Calculated properties

polar orthorhombic (Pca21) Hf0.5Zr0.5O2 with Dy on 12.5% of the cation sites and compensating vacancies on 3.12% of the O sites, stress-free, one quasi-random Hf14Zr14Dy4O62 cell; r²SCAN+rVV10 (remark: not checked against measurements); lattice constant a 5.259 Å; lattice constant b 5.081 Å; lattice constant c 5.129 Å
Pd2B [No. 58], (011) top surface, current in that plane and perpendicular to [100], single crystal with fully diffuse surfaces; r²SCAN + a Boltzmann size-effect model (remark: not checked against measurements; its bulk resistivity comes from a calculation that missed its lab check); square-wire resistivity at 295 K (5 nm wide) 31.5 μΩ cm; square-wire resistivity at 295 K (10 nm wide) 22.1 μΩ cm; square-wire resistivity at 295 K (20 nm wide) 17.0 μΩ cm
cobalt (Co) [No. 194], random substitution of cobalt by phosphorus, 3.1 per 100 lattice sites, begun with parallel moments; DFT-PBEsol; typical distance from P to the nearest P 3.71 Å; typical distance from P to the nearest Co 2.40 Å; typical distance from Co to the nearest Co 2.42 Å
nitrogen incorporated in place of oxygen in an amorphous oxide of In, Ga and Zn in the atomic ratio 4:1:1, mean over sites, Fermi level at the conduction band minimum, against ½N2 and ½O2; DFT-HSE06 (remark: a learned potential made the glass; not checked against measurements, and a related check on crystals missed); formation energy (charge +1) 5.31 eV; formation energy (charge -1) 4.37 eV